DFT results

| Crystal | Symmetry | Functional | Result |
|---|---|---|---|
| monoclinic Na2CrCl6 | P21/c, No. 14 | r²SCAN+U | energy above hull 76 meV/atom; density 2.48 g/cm³ |
| LiBaMoN3 | Cmcm | DFT (r2SCAN) | energy above hull 29 meV/atom; cohesive energy 4.81 eV/atom; density 5.61 g/cm³ |